| formula | case | functional | remark | energy of the proposed path's top above the adsorbed reactant [eV] |
|---|---|---|---|---|
| reaction Ir(C2H4)(Cp)* → Ir(C2H4)* + (Cp)* on Ir(211) | - | r²SCAN+rVV10//rev-vdW-DF2 | the same calculation in rev-vdW-DF2 missed its lab check; no saddle, as the path falls straight to the products; the top lies below the separated reactants or products | -0.02 |
| BI(a) → B(a) + I(a) dissociation step on the Mo(110) facet | - | optB88-vdW//rev-vdW-DF2 | the same calculation in rev-vdW-DF2 missed its lab check; no saddle was found on the path | 0.00 |
| reaction O2* → 2 O* on Ru(0001) precovered with 2.0 tmm per nm² | 1.02 nm² cell, tmm: trimethylenemethane | r²SCAN+rVV10//rev-vdW-DF2 | the same calculation in rev-vdW-DF2 missed its lab check on clean surfaces' barriers; an adsorbed state may be short-lived; it may split as it lands; no saddle, as the path falls straight to the products; the top lies below the separated reactants or products | -0.08 |